At the Boltzmann equation in PBEsol level, chalcopyrite AgAlTe$_2$ (temperature: 300) shows an average lattice thermal conductivity at 300 K from the Boltzmann transport equation (PBEsol) of 2.16 W/mK, a lattice thermal conductivity along the least conductive direction at 300 K (BTE, PBEsol) of 2.04 W/mK, a max/min anisotropy ratio of κ$_{lat}$ at 300 K from Boltzmann transport calculations using the PBEsol functional of 1.09, a mean relative phonon linewidth at 300 K (BTE, PBEsol) of 2.30 % and a ratio of off-diagonal to total phonon thermal conductivity at 300 K in a PBEsol BTE calculation of 4.00 %.
According to DFT-r2SCAN, a (001)-oriented orthorhombic HoIrSi$_2$ surface (space group Cmcm) has an E$_{surf}$ of 1.41 J/m².